* β-Sr$_2$SiO$_4$: TM calculated widest DOS gap near the Fermi level E$_F$ 4.618 eV, calculated HOMO-LUMO energy gap ΔE$_{HL}$ 4.618 eV
* V5Al [C2/m]: DFT-r2SCAN electronic density of states near the Fermi level (within about 0.4 eV) 0.992 states/eV per atom
* intermetallic RuSn [#221], (110) facet, film 9.0 angstroms in thickness: optB88-vdW (remark: doubtful: it includes the strain energy of another functional's geometry) surface energy per unit area 0.94 J/m^2
* WMoRhAl5 [P4/mmm], Zn substituting for Al (next to 6 Al, 2 Mo, 2 Rh and 2 W), 1 in 20: DFT-r2SCAN lattice constant a 3.812 angstrom, unit-cell parameter c 8.130 angstrom, average nearest-neighbor distance at the 12-coordinate dopant site 2.747 angstrom, volumetric strain based on volume per atom -0.231 %
* Ti4MoC4 [I4/m], (100) surface, 10.1 Å film: DFT-HSE06 vacuum work function 3.76 eV
* Ag12InAl3 [P4/mmm], neutral Ag vacancy (site 4 of 5), 32-atom cell, from the pure elements: DFT-HSE06 (remark: doubtful: it includes the strain energy of another functional's geometry) formation energy 0.67 eV
* intermetallic Ag$_3$Zn$_4$Al$_4$ [#2], (100) facet, film 9.4 angstroms in thickness: vdW-DF-cx (remark: doubtful: it includes the strain energy of another functional's geometry) surface energy per unit area 1.41 J/m^2
* intermetallic Sr$_2$AgGa [#11], neutral missing Ga atom (v$_\text{Ga}$), periodic cell with 32 atoms: DFT-r2SCAN largest displacement magnitude among host-lattice atoms 0.131 angstrom
* Bi$_2$Si$_3$O$_9$ [#176]: SCAN+rVV10 (remark: doubtful: it includes the strain energy of another functional's geometry) E$_{form}$ -2.47 eV atom⁻¹
* TaMoReSe6 [Cm], sheet, 3 layers: HSE12 calculated band gap 1.43 eV
* barium gold germanide Ba$_2$Au$_3$Ge [#25]: WC electronic density of states near the Fermi level (within about 0.4 eV) 0.536 states/eV per atom
* cubic perovskite MnCsCl$_3$, Mn-site Bi (Bi$_\text{Mn}$), on 1 of 8 sublattice sites: DFT (LDA) total spin moment m$_s$ of the cell 4 Bohr magnetons, largest local magnetic moment (spin contribution) 4.477 Bohr magnetons
* AlGa$_2$N$_2$As [#44], (100) facet, film 6.8 angstroms in thickness: DFT-PBEsol surface energy per unit area 0.95 J/m^2
* ordered CsNaSe$_{0.5}$Te$_{0.5}$ [#99]: PET-OMat-S (machine-learned potential) cell volume per atom 38.2 Å^3/atom
* calcium yttrium silver selenide Ca$_2$YAgSe$_4$ [#10]: SCAN E$_{form}$ -1.79 eV atom⁻¹
* Si$_2$CGe [#42], (100) facet, film 12.2 angstroms in thickness: DFT-HSE06 CBM depth below vacuum 3.82 eV
* intermetallic YbPdTl [#157], Tl-site Zn (Zn$_\text{Tl}$), on 1 of 9 sublattice sites: DFT (LDA) (remark: doubtful) electronic density of states near the Fermi level (within about 0.4 eV) 0.431 states/eV per atom
* GeSbTe$_3$ [#11]: SevenNet-0 (machine-learned potential) (remark: doubtful: it includes the strain energy of another functional's geometry) E$_{form}$ -0.13 eV atom⁻¹
* ordered Cd$_{0.8}$Hg$_{0.2}$S$_{0.8}$Se$_{0.2}$ [#1], S-site Bi (Bi$_\text{S}$) (site 4 of 4), on 1 of 12 sublattice sites: optPBE-vdW (remark: doubtful: it includes the strain energy of another functional's geometry) substitution energy 2.30 eV
* TiTaWAl [P4mm], (110) surface, 6.9 Å film: DFT-PBEsol electronic density of states near the Fermi level (within about 0.2 eV) 1.041 states/eV per atom
* strontium manganese rhenium silicide Sr$_4$Mn$_3$ReSi$_4$ [#121]: DFT-PBEsol electronic density of states near the Fermi level (within about 0.4 eV) 0.708 states/eV per atom, spin polarization P close to the Fermi level -9.75 %, VRH shear modulus G 23.52 GPa, E$_{Hill}$ 55.61 GPa, Γ-point frequency of the computational cell's topmost phonon branch 379.3 cm-1, largest local magnetic moment (spin contribution) 2.297 Bohr magnetons
* titanium boride Ti$_3$B$_2$ [#127]: DFT-r2SCAN lattice constant a 6.035 angstrom, unit-cell parameter c 3.223 angstrom
* lead cadmium tin selenide Pb$_2$Cd$_2$SnSe$_5$ [#166]: DFT-PBEsol frequency of the lowest Γ-point optical mode (negative values denote imaginary frequencies) 34.70 cm-1
* W$_2$SiN [#3]: DFT-r2SCAN B$_0$ 275 GPa